First-principles data

Compound; Symmetry; Case; Method; Remark; Result
amorphous InGaO_x (In/Ga = 1/5); -; "In atom (bonded to 6 O; 3.07 Å from the defect) at interstitial H (charge +1; as a hydroxyl; nearest metals Ga at 2.4 Å, In at 2.6 Å, Ga at 2.7 Å, Ga at 2.9 Å and Ga at 3.0 Å)"; r2SCAN; "such values missed their lab check, which had only other elements; a learned potential made the glass"; "¹¹⁵In quadrupolar coupling constant C_Q -180 MHz; quadrupolar asymmetry 0.57"
argutite (GeO2); -; aluminum-aluminum pair (Al_Ge–Al_Ge), most stable configuration of each charge state; HSE06; "the supercell may bias an open shell's anisotropy; not checked against measurements"; "strain derivative of the defect formation energy, dE_f/dε, for biaxial tension in the (001) plane, q = -1, E_F at the VBM -2 meV/%; strain coefficient of the formation energy for uniaxial stress along [100], tension positive, charge state q = -1, E_F = VBM -1 meV/%"
α-quartz SiO2; No. 154; oxygen-sulfur pair (O_i–S_O), charge -1, spin 1/2, about C1 symmetry, nucleus: O with 2 Si at 1.61 to 1.62 Å, 2.8 Å from the atom with the most spin; r2SCAN on HSE06 geometries; this charge is never the stable one; "¹⁷O NQCC -5.82 MHz; Voronoi spin population of the atom 0.019 electrons"
Zr; No. 194; C–vacancy complex, C coordination: 6 Zr, incl. E_f(vacancy), C source: CH4, H2 released; r2SCAN; "not checked against measurements; a site further from the vacancy may bind it more"; "solution energy without ZPE correction 1.72 eV; zero-point-corrected energy of solution ΔE_sol 1.15 eV"
aqueous cleavage of the Si-O bond of Si(CH3)2(OH)-OSi(OH)3 (a cluster model of a low-k organosilicate) by HO2⁻ with its O-O bond intact; -; 3 additional explicit water molecules, 1 M etchant, associative mechanism; PBE0-D3(BJ)/SMD//B3LYP-D4; "this method missed its lab check; the change with temperature is unreliable"; log10 of the Eyring rate constant per bond (s⁻¹) at 80 °C and 1 M etchant 2.1
reaction Co(iPr-dad)2* → Co(iPr-dad)* + iPr-dad* on Si-terminated CoSi2(111) precovered with 16.1 Si per nm²; -; 1.49 nm² cell, iPr-dad: 1,4-diisopropyl-1,4-diazabutadiene; harmonic transition-state theory on RPBE//rev-vdW-DF2; "the surface itself rearranges; only an estimate, as no saddle converged; may be too fast, as any rise to the separated fragments isn't counted"; reactive sticking coefficient at 300 °C (log10) -30.0
corundum (Al2O3); -; germanium-calcium pair (Ge_Al–Ca_Al), charge +2, spin 1, about C1 symmetry, nucleus: Ge with 6 O at 1.87 to 1.93 Å, part of the defect, 5.3 Å from the atom with the most spin; DD-PBE0 on HSE06 geometries; -; "nuclear quadrupole coupling constant C_Q of ⁷³Ge -4.66 MHz; Voronoi spin population of the atom 0.000 electrons"
o-HfO2; No. 29; magnesium dopant on a hafnium site, N↑ − N↓ equivalent to 1 μB at q = -1 and 0 μB at q = -2; HSE06; one charge is never the lowest (negative U); "mass-weighted displacement ΔQ between charge states -1 and -2 3.06 amu^½ Å; maximum atomic displacement between charge states -1 and -2 0.16 Å"
V_O near the nitrided SiO2/polar-face 4H-SiC interface; -; 5.6 Å into the amorphous SiO2 from interface 1, the Si face, (0001), of 4H-SiC against nitrided SiO2, total charge 0, reaction: Si-Si + HF → Si-F + H-Si; r2SCAN; "one path at one site in one model; may include a change elsewhere in the stack; the climb out of an intermediate well exceeds this barrier; more than one step, with one saddle converged; not checked against measurements"; forward barrier height 1.44 eV
amorphous In-Zn oxide (In:Zn = 2:1); -; "O atom (bonded to 3 In; 1.95 Å from the defect) at interstitial H (charge +1; as a hydroxyl; nearest metals In at 2.7 Å, In at 2.8 Å, Zn at 2.8 Å, In at 2.9 Å and In at 3.1 Å)"; r2SCAN; "such values missed their lab check; a learned potential made the glass"; "C_Q(¹⁷O) 2.84 MHz; quadrupolar asymmetry 0.39"
amorphous In-Ga-Zn oxide (In:Ga:Zn = 4:2:3); -; O atom (neighbours Ga at 1.88 Å (which has 4 O), Zn at 1.97 Å (4 O), Zn at 2.08 Å (4 O), In at 2.18 Å (6 O)), defect-free, quenched sample 5, 1 eV broadening, energy scale calibrated to ZnO's measured peak; r2SCAN with a full core hole; "not checked against measurements; a learned potential made the glass"; "maximum cross-section σ_max of the 1st of 3 O K-edge absorption peaks 1.08 Mb; σ_abs at O K-edge peak 2 of 3 0.98 Mb; σ_peak (O K-edge XAS, peak 3 of 3) 0.44 Mb"
amorphous InGaO_x (In/Ga = 1/2); -; "H atom (neighbours Ga at 1.70 Å (which has 5 O), Ga at 1.76 Å (4 O); nearest O at 2.37 and 2.40 Å) at an O vacancy holding one H (charge 0; as H on metal; the missing O was bonded to 4 Ga; nearest metals Ga at 1.7 Å, Ga at 2.0 Å, Ga at 2.1 Å, Ga at 2.1 Å and Ga at 3.3 Å)"; HSE06 on r2SCAN geometries; "a learned potential made the glass; this form is never the stable one in HSE06"; local s spin magnetization inside the PAW sphere 0.002 electrons
amorphous InZnO_x (In/Zn = 1/5); -; "O atom (neighbours Zn at 1.95 Å (which has 4 O), Zn at 2.04 Å (5 O), Zn at 2.05 Å (4 O), Zn at 2.11 Å (4 O); 1.92 Å from the defect) at an O vacancy (charge +2; the missing O was bonded to 4 Zn; nearest metals Zn at 1.9 Å, Zn at 2.0 Å, Zn at 2.1 Å, Zn at 2.5 Å and Zn at 2.9 Å), 1 eV line broadening, absolute energy scale set by the measured peak of ZnO"; r2SCAN with a full core hole; "not checked against measurements; a learned potential made the glass"; "maximum cross-section σ_max of the 1st of 2 O K-edge absorption peaks 1.24 Mb; σ_abs at O K-edge peak 2 of 2 0.43 Mb"
wurtzite GaN; No. 186; scandium-germanium pair (Sc_Ga–Ge_Ga), charge +1, atom: Ge with 4 N at 1.86 to 1.89 Å, part of the defect; PBEsol ΔSCF on r2SCAN geometries; such values missed their lab check; Ge 2p core-level binding energy shift relative to substitutional Ge on the Ga site in charge state +1 -0.07 eV
amorphous indium gallium zinc oxide with an atomic ratio of In:Ga:Zn = 1:2:1; -; "O atom (bonded to 2 Ga and 1 Zn; 2.85 Å from the defect) at an O vacancy (charge +2; the missing O was bonded to 1 In and 3 Ga; nearest metals In at 2.0 Å, Ga at 2.3 Å, Ga at 2.3 Å, Ga at 2.6 Å and Ga at 3.4 Å)"; LAK on r2SCAN geometries; "such values missed their lab check; a learned potential made the glass; includes a lasting rearrangement of the glass"; C_Q(¹⁷O) 5.16 MHz
product complex of the gas-phase ligand exchange RhF6 + SiH3N(CH3)2 → Rh(N(CH3)2)F5 + SiH3F; -; multiplicity = 4; PBE0-D3(BJ)//ωB97X-D3(BJ); not checked against measurements; enthalpy relative to the separated reactants at 298 K -341.1 kJ/mol
dissociation of adsorbed CH3CH2OH into adsorbed CH3CHOH and H on Cl-precovered Ir(111) (7.8 Cl atoms per nm²); -; slab area 1.03 × 10⁻¹⁴ cm² per cell; harmonic transition-state theory on optB88-vdW//rev-vdW-DF2; "the same calculation in rev-vdW-DF2 missed its lab check on clean surfaces' barriers; the layer rearranges into a higher form than its reference, and a lower one may exist; the search may have missed a lower arrangement of the layer; the barrier may be too low, as DFT didn't follow the whole path"; "log10 of the forward rate constant in s⁻¹ at 200 °C 3.0; log10 of the forward rate constant in s⁻¹ at 300 °C 4.7; log10 of the forward rate constant in s⁻¹ at 400 °C 5.9"
SnO2(110) (rutile), hydroxylated, with 4.7 terminal OH/nm² and 4.7 bridging OH/nm²; -; "surface Sn atom (bonded to 5 O, and to O of the adsorbate; 2.0 Å below the adsorbate-free surface's top heavy atom) beside the adsorbed product of the step OH* + CF3COOH → O2CCF3* + H2O, at a coverage of 0.78/nm²"; PBEsol ΔSCF on r2SCAN+rVV10 geometries; "its lab check passed, but had no case like this; its calibration, in a metal, may not carry over; the product may have lower forms"; E_B(Sn 3d5/2) (adsorbate-free surface E_vac = 0, calibrated to one experimental line) 492.05 eV
single interstitial In atom in a-WO3; -; net charge +3, mean of the cells; r2SCAN; a learned potential made the glass; "Bader net charge q_B of In at the initial site of the migration path 2.13 e; initial-state total magnetic moment for migration 0.0 μ_B; first-neighbor distance of In at the starting point of the migration path 2.06 Å; deformation energy of the glass, initial site of the hop 3.17 eV"
4H-SiC; -; titanium-silicon pair (Ti_Si–Si_C), 4H polytype, charge -1, spin 1/2, on the quasi-cubic site of C and the quasi-cubic site of Si, about Cs symmetry, nucleus: Ti with 4 C at 1.98 to 2.36 Å and 3 Si at 2.35 to 2.64 Å, part of the defect and with the most spin; DD-PBE0 on HSE06 geometries; "transition-metal guests' couplings missed their lab check; the orbital term is left out, and may be large"; ⁴⁷Ti anisotropic hyperfine coupling b (A∥ = a + 2b) 8.67 MHz
reaction Mo((CH3)3CN)2(N(CH3)2)2* → Mo((CH3)3CN)(N(CH3)2)2* + (CH3)3CN* on Mo(321) precovered with 3.0 N(CH3)2 per nm²; -; slab area 1.67 × 10⁻¹⁴ cm² per cell; optB88-vdW//rev-vdW-DF2; "the same calculation in rev-vdW-DF2 missed its lab check on clean surfaces' barriers; the saddle has no imaginary mode on a rigid slab; it binds differently on the clean surface; the clean surface's value is doubtful"; coverage-induced shift of the transition-state energy from its clean-surface value, both relative to the gas phase 5.17 eV
gas-phase oxidative addition Rh(EtCp)(CO) + CH4 → RhH(EtCp)(CH3)(CO); -; -; PW6B95-D3(BJ)//ωB97X-D3(BJ); the same calculation in ωB97M-V missed its lab check on transition metals' reaction enthalpies; molar reaction enthalpy Δ_rH at T = 298 K -58.4 kJ/mol
single F atom inserted into amorphous Ir45Ta55; -; avg. across cells; r2SCAN; "not checked against measurements; a site's energy may be too low, if the glass itself settled; a most stable site has a host atom moved to another place, and a lower one may have been missed; the search's rougher settings may have chosen the wrong site or path; a learned potential made the glass"; zero-point vibrational energy correction to the dissolution energy at the most favourable site, with respect to F2 gas 0.03 eV
Si-O bond breaking by H2O in the water-solvated Si(OH)F2-OSiH3 cluster model of SiO2; -; 1 extra explicit H2O, pure water, associative mechanism; ωB97M-V/SMD//B3LYP-D4; this method missed its lab check; "ΔE‡_elec(gas) contribution to ΔG‡ (25 °C) 81.5 kJ/mol; continuum solvation contribution to the Gibbs energy of activation at 25 °C -70.7 kJ/mol; zero-point correction to the Gibbs free energy barrier at 25 °C 11.4 kJ/mol; thermal enthalpy term in the activation free energy at 25 °C -5.6 kJ/mol; activation entropy term −TΔS‡ at 25 °C 47.0 kJ/mol"
the gas-phase dissociative ionization e⁻ + InMe2(NMe3) → InMe(NMe3) + CH3⁺ + 2 e⁻; -; -; CCSD(T)//ωB97X-D3(BJ); not checked against measurements; thermodynamic threshold energy at 0 K 11.09 eV
perovskite GdScO3; -; (111) film at -2% biaxial strain, space group P21/c, pseudocubic axes a ≤ b ≤ c, single domain at 0 K and fixed strain; PBEsol; not checked against measurements; "out-of-plane dielectric constant between fields of ±1 MV/cm 26.0; induced out-of-plane polarisation at a field of 1 MV/cm 2.22 μC/cm²; capacitive energy density at 1 MV/cm (E ⊥ film plane) 1.11 J/cm³"
Ga dangling bond (backed by two As and one O) with an added Cl near the Al2O3/cation-terminated In0.5Ga0.5As(001) interface; -; interface 2: In0.5Ga0.5As(001)/Al2O3, lower In0.5Ga0.5As face, cation termination, 0.3 Å into In0.5Ga0.5As; r2SCAN; "one site in one model; the site was built around H, so may be tight; a lower structure may be missing; the passivant also bonds to other atoms; not checked against measurements"; "defect passivation energy with a reservoir of Cl2 molecules and a mid-gap Fermi level in In0.5Ga0.5As (negative for an exothermic reaction) -1.99 eV; passivation energy ΔE_pass with HCl as precursor and 1/2 H2 as by-product (negative = exothermic), E_F at midgap of In0.5Ga0.5As -1.02 eV"
wurtzite BeO; P63mc; B on Be's site next to a vacancy of Be, in its lowest form at each charge; DD-r2SCAN; not checked against measurements; "relaxation volume of the defect with charge 0 0.0 Å^3; formation energy sensitivity to equibiaxial tensile strain in the (001) plane for the defect with charge 0, ∂E_form/∂ε -38 meV/%; minimum ∂E_form/∂ε over orientations, uniaxial tension along [100] with lateral relaxation, charge state 0 -16 meV/%; strain sensitivity of the defect formation energy under [100] uniaxial tensile stress, signed maximum over orientations (q = 0) -13 meV/%"
gaseous Ir(cod); -; name: (1,5-cyclooctadiene)iridium; binary-encounter-Bethe (BEB) theory on G0W0 levels//ωB97X-D3(BJ); not checked against measurements; "total electron impact ionisation cross-section at 8 eV 0.684 Å²; total electron impact ionisation cross-section at 10 eV 2.30 Å²; total electron impact ionisation cross-section at 12 eV 4.45 Å²; total electron impact ionisation cross-section at 15 eV 8.50 Å²; total electron impact ionisation cross-section at 20 eV 15.3 Å²; total electron impact ionisation cross-section at 30 eV 24.4 Å²"
AlH2* + CuCl* -> AlH2Cl* + Cu* on Al/Cu-terminated θ CuAl2 (101); -; -; optB88-vdW//rev-vdW-DF2; the same calculation in rev-vdW-DF2 missed its lab check; activation energy relative to the separately adsorbed reactants 0.21 eV
zinc-blende InSb; F-43m; interstitial Ni; r2SCAN+rVV10 with HSE06 band edges; "a lower state may be missing; a further charge may be stable; this method missed its lab check"; "q_max (stable charge states) 1 e; lowest stable charge state 0.00 e"
atom of iodine bound to the silicon-terminated (10-12) face of NbSi2 already covered with 16.3 fluorine atoms per square nanometer; -; slab area 1.53 × 10⁻¹⁴ cm² per cell; RPBE//rev-vdW-DF2; "the same calculation in rev-vdW-DF2 missed its lab check on clean surfaces; the surface itself rearranges; the layer rearranges into a higher form than its reference, and a lower one may exist; the layer has a lower arrangement that the search missed; may include a further rebuilding of the surface"; "E_ads (negative if bound) -0.70 eV; ΔE_ads relative to the clean surface (positive = weaker adsorption) 1.55 eV"